Relaxed structures from a DFT study of SiCl2CH3 adsorbed on Si-terminated Mo5Si3(110)

They can include metastable forms and reference structures, such as a clean host or a free molecule. Learned potentials proposed many of the starting structures, and made any amorphous part.

A slab (CCl2H3Mo30Si25), relaxed in rev-vdW-DF2 with the first 21 atoms held:
61
Lattice="10.0396 0 0 -0.743 10.012 0 0 0 25" pbc="T T F"
Si 9.141 0.834 6
Si 7.344 2.503 6
Si 5.547 4.172 6
Si 3.75 5.84 6
Si 1.953 7.509 6
Si 0.156 9.178 6
Mo 6.842 0.161 7.01
Mo 1.4 1.508 7.01
Mo 3.248 3.498 7.01
Mo 7.846 4.845 7.01
Mo -0.346 6.835 7.01
Mo 4.251 8.183 7.01
Si 4.121 0.834 7.129
Si 0.527 4.172 7.129
Si 6.973 7.509 7.129
Mo 8.93 2.409 8.058
Mo 5.758 2.597 8.058
Mo 5.335 5.746 8.058
Mo 2.164 5.935 8.058
Mo 1.741 9.083 8.058
Mo 8.61 9.272 8.058
Mo 4.999 0.014 9.427
Si 0.785 0.848 9.409
Si 7.468 0.836 9.377
Si 3.859 4.156 9.389
Si 7.227 4.162 9.377
Mo -0.356 4.986 9.423
Mo 7.851 6.683 9.424
Si 0.28 7.51 9.375
Si 3.619 7.514 9.38
Mo 6.084 8.325 9.425
Mo 3.232 1.653 9.454
Mo 1.411 3.345 9.454
Mo 8.97 2.398 10.75
Mo 5.73 2.585 10.719
Mo 5.334 5.745 10.705
Mo 2.153 5.91 10.724
Mo 1.728 9.121 10.746
Mo 8.59 9.252 10.692
Mo 6.795 0.134 11.718
Mo 7.861 4.838 11.727
Mo -0.369 6.784 11.713
Mo 4.244 8.197 11.737
Si 4.118 0.838 11.827
Si 0.528 4.169 11.823
Si 6.964 7.499 11.833
Mo 1.375 1.468 11.938
Mo 3.268 3.538 11.89
Si 7.336 2.482 12.728
Si 5.602 4.188 12.743
Si 1.932 7.502 12.725
Si 9.056 0.746 12.757
Si 3.771 5.894 12.754
Si 0.071 9.076 12.752
Si 2.901 3.351 14.352
Cl 1.606 1.58 14.544
H 4.828 2.111 15.305
Cl 1.663 4.776 15.315
C 4.2 2.949 15.647
H 4.847 3.822 15.825
H 3.716 2.673 16.596

A slab (CCl2H3Mo30Si25), relaxed in rev-vdW-DF2 with the first 21 atoms held:
61
Lattice="10.0396 0 0 -0.743 10.012 0 0 0 25" pbc="T T F"
Si 9.141 0.834 6
Si 7.344 2.503 6
Si 5.547 4.172 6
Si 3.75 5.84 6
Si 1.953 7.509 6
Si 0.156 9.178 6
Mo 6.842 0.161 7.01
Mo 1.4 1.508 7.01
Mo 3.248 3.498 7.01
Mo 7.846 4.845 7.01
Mo -0.346 6.835 7.01
Mo 4.251 8.183 7.01
Si 4.121 0.834 7.129
Si 0.527 4.172 7.129
Si 6.973 7.509 7.129
Mo 8.93 2.409 8.058
Mo 5.758 2.597 8.058
Mo 5.335 5.746 8.058
Mo 2.164 5.935 8.058
Mo 1.741 9.083 8.058
Mo 8.61 9.272 8.058
Si 0.774 0.834 9.375
Si 7.454 0.823 9.409
Mo 3.244 1.655 9.422
Mo 1.416 3.357 9.424
Si 3.883 4.166 9.377
Si 7.218 4.171 9.378
Mo -0.353 4.997 9.425
Mo 7.855 6.695 9.427
Si 0.274 7.516 9.38
Si 3.64 7.525 9.389
Mo 5.011 0.014 9.453
Mo 6.09 8.335 9.454
Mo 8.948 2.43 10.693
Mo 5.345 5.776 10.719
Mo 2.164 5.938 10.706
Mo 1.764 9.096 10.724
Mo 8.57 9.282 10.746
Mo 5.772 2.558 10.75
Mo 1.451 1.535 11.712
Mo 3.256 3.484 11.727
Mo 7.868 4.894 11.719
Mo -0.361 6.841 11.737
Si 4.123 0.834 11.821
Si 0.536 4.181 11.833
Si 6.968 7.512 11.827
Mo 6.881 0.187 11.938
Mo 4.21 8.162 11.89
Si 5.567 4.182 12.729
Si 3.739 5.786 12.744
Si 0.161 9.198 12.724
Si 9.237 0.926 12.752
Si 7.424 2.593 12.758
Si 1.9 7.484 12.758
Si 4.336 8.573 14.35
Cl 6.058 9.934 14.544
Cl 2.853 9.777 15.27
H 5.632 6.717 15.368
C 4.757 7.312 15.677
H 3.909 6.63 15.838
H 4.983 7.821 16.625

A slab (CCl2H3Mo30Si25), relaxed in rev-vdW-DF2 with the first 21 atoms held:
61
Lattice="10.0396 0 0 -0.743 10.012 0 0 0 25" pbc="T T F"
Si 9.141 0.834 6
Si 7.344 2.503 6
Si 5.547 4.172 6
Si 3.75 5.84 6
Si 1.953 7.509 6
Si 0.156 9.178 6
Mo 6.842 0.161 7.01
Mo 1.4 1.508 7.01
Mo 3.248 3.498 7.01
Mo 7.846 4.845 7.01
Mo -0.346 6.835 7.01
Mo 4.251 8.183 7.01
Si 4.121 0.834 7.129
Si 0.527 4.172 7.129
Si 6.973 7.509 7.129
Mo 8.93 2.409 8.058
Mo 5.758 2.597 8.058
Mo 5.335 5.746 8.058
Mo 2.164 5.935 8.058
Mo 1.741 9.083 8.058
Mo 8.61 9.272 8.058
Mo 5.001 0.02 9.426
Si 0.788 0.84 9.435
Si 7.485 0.821 9.384
Mo 1.421 3.35 9.415
Si 3.881 4.163 9.378
Si 7.215 4.163 9.377
Mo -0.364 4.99 9.381
Mo 7.849 6.686 9.419
Si 0.284 7.524 9.38
Si 3.615 7.516 9.379
Mo 6.087 8.325 9.428
Mo 3.234 1.663 9.452
Mo 8.959 2.398 10.745
Mo 5.719 2.59 10.746
Mo 5.345 5.747 10.72
Mo 2.167 5.892 10.72
Mo 1.73 9.124 10.786
Mo 8.621 9.258 10.776
Mo 6.803 0.145 11.723
Si 0.455 4.201 11.72
Mo 7.839 4.832 11.722
Mo -0.376 6.709 11.684
Mo 4.262 8.202 11.719
Si 4.125 0.804 11.818
Mo 3.275 3.523 11.824
Si 6.966 7.501 11.825
Mo 1.431 1.574 12.007
Si 7.328 2.482 12.746
Si 1.942 7.44 12.704
Si 9.102 0.835 12.764
Si 5.578 4.196 12.804
Si 3.793 5.889 12.765
Si 0.028 8.901 12.866
Cl 2.171 3.037 13.965
Si 1.511 0.416 14.375
Cl 2.679 9.985 15.151
H 9.555 1.204 15.665
C 0.542 0.902 15.91
H 1.051 1.731 16.423
H 0.513 0.04 16.592

A slab (CCl2H3Mo30Si25), relaxed in rev-vdW-DF2 with the first 21 atoms held:
61
Lattice="10.0396 0 0 -0.743 10.012 0 0 0 25" pbc="T T F"
Si 9.141 0.834 6
Si 7.344 2.503 6
Si 5.547 4.172 6
Si 3.75 5.84 6
Si 1.953 7.509 6
Si 0.156 9.178 6
Mo 6.842 0.161 7.01
Mo 1.4 1.508 7.01
Mo 3.248 3.498 7.01
Mo 7.846 4.845 7.01
Mo -0.346 6.835 7.01
Mo 4.251 8.183 7.01
Si 4.121 0.834 7.129
Si 0.527 4.172 7.129
Si 6.973 7.509 7.129
Mo 8.93 2.409 8.058
Mo 5.758 2.597 8.058
Mo 5.335 5.746 8.058
Mo 2.164 5.935 8.058
Mo 1.741 9.083 8.058
Mo 8.61 9.272 8.058
Si 0.774 0.834 9.375
Si 7.454 0.824 9.409
Mo 3.244 1.655 9.422
Mo 1.416 3.357 9.425
Si 3.883 4.166 9.377
Si 7.218 4.171 9.378
Mo -0.353 4.997 9.425
Mo 7.856 6.695 9.427
Si 0.274 7.516 9.38
Si 3.64 7.525 9.389
Mo 5.011 0.014 9.453
Mo 6.09 8.336 9.453
Mo 8.948 2.429 10.693
Mo 5.345 5.776 10.719
Mo 2.164 5.938 10.707
Mo 1.764 9.097 10.724
Mo 8.57 9.282 10.745
Mo 5.772 2.558 10.75
Mo 1.451 1.535 11.712
Mo 3.257 3.484 11.727
Mo 7.868 4.894 11.719
Mo -0.361 6.841 11.737
Si 4.124 0.834 11.821
Si 0.536 4.181 11.833
Si 6.968 7.512 11.827
Mo 6.881 0.186 11.938
Mo 4.21 8.162 11.89
Si 5.567 4.181 12.729
Si 3.74 5.786 12.744
Si 0.16 9.198 12.724
Si 9.236 0.926 12.752
Si 7.424 2.592 12.758
Si 1.899 7.485 12.757
Si 4.338 8.573 14.35
Cl 6.061 9.931 14.543
Cl 2.856 9.78 15.267
H 5.628 6.712 15.367
C 4.758 7.312 15.679
H 3.908 6.632 15.843
H 4.99 7.816 16.628

A slab (CCl2H3Mo30Si25), relaxed in rev-vdW-DF2 with the first 21 atoms held:
61
Lattice="10.0396 0 0 -0.743 10.012 0 0 0 25" pbc="T T F"
Si 9.141 0.834 6
Si 7.344 2.503 6
Si 5.547 4.172 6
Si 3.75 5.84 6
Si 1.953 7.509 6
Si 0.156 9.178 6
Mo 6.842 0.161 7.01
Mo 1.4 1.508 7.01
Mo 3.248 3.498 7.01
Mo 7.846 4.845 7.01
Mo -0.346 6.835 7.01
Mo 4.251 8.183 7.01
Si 4.121 0.834 7.129
Si 0.527 4.172 7.129
Si 6.973 7.509 7.129
Mo 8.93 2.409 8.058
Mo 5.758 2.597 8.058
Mo 5.335 5.746 8.058
Mo 2.164 5.935 8.058
Mo 1.741 9.083 8.058
Mo 8.61 9.272 8.058
Mo 5.003 0.015 9.418
Si 0.776 0.839 9.369
Si 7.462 0.835 9.376
Mo 3.245 1.665 9.438
Mo 1.41 3.353 9.428
Si 3.863 4.178 9.397
Si 7.206 4.18 9.374
Mo -0.355 4.99 9.426
Mo 7.855 6.694 9.432
Si 0.295 7.493 9.379
Si 3.621 7.496 9.383
Mo 6.09 8.329 9.427
Mo 8.939 2.425 10.718
Mo 5.728 2.586 10.733
Mo 5.355 5.768 10.747
Mo 1.757 9.111 10.71
Mo 8.589 9.251 10.722
Mo 2.158 5.907 10.784
Mo 6.838 0.156 11.732
Mo 1.375 1.488 11.71
Mo 7.883 4.854 11.71
Mo -0.346 6.845 11.731
Mo 4.266 8.243 11.723
Si 4.13 0.82 11.824
Mo 3.255 3.448 11.829
Si 0.524 4.177 11.805
Si 6.975 7.511 11.847
Si 7.347 2.499 12.749
Si 5.615 4.177 12.738
Si 1.958 7.575 12.732
Si 9.141 0.839 12.757
Si 3.793 5.927 12.805
Si 0.148 9.186 12.756
Cl 2.808 3.097 14.48
Si 3.418 5.12 14.967
H 5.638 4.492 15.885
Cl 1.738 5.936 15.882
C 4.751 5.016 16.267
H 5.039 6.036 16.564
H 4.366 4.486 17.15
